Computed values

r2SCAN+rVV10 gives WNb2Te6 [C2/m] a N(EF) including spin-orbit coupling of 0.30 per eV per atom.

r2SCAN+rVV10 gives ScYSe3 [C2/m] an energy offset between the first and second valence bands of 0.14 eV.